First-principles data

Calculations on an O atom (bonded to 1 In and 3 Zn; 2.84 Å from the defect) at interstitial H (charge -1; as a hydroxyl; nearest metals Zn at 2.5 Å, Ga at 2.7 Å, Zn at 2.7 Å, In at 2.8 Å and Zn at 2.8 Å) in amorphous-phase InGaZnO4 with LAK on r²SCAN geometries (remark: such values missed their lab check; a learned potential made the glass; metals trap two of the electrons, and in HSE06 such forms are almost never as stable as charge +1; includes a lasting rearrangement of the glass) yield a ¹⁷O quadrupolar coupling constant C_Q of 1.07 MHz.